Computed values

Within harmonic transition-state theory on r2SCAN+rVV10//rev-vdW-DF2, the reaction RuO(tmm)* → RuO* + tmm* on Ru(0001) (tmm: trimethylenemethane) (remark: the same calculation in rev-vdW-DF2 missed its lab check on barriers) is found to have a log10(k$_{f}$/s⁻¹) at 200 °C of 3.6, a log10(k$_{f}$/s⁻¹) at 300 °C of 5.3, a log10(k$_{f}$/s⁻¹) at 400 °C of 6.6 and a log10 of the reverse rate constant in s⁻¹ at 300 °C, per site at unit coverages of 6.6.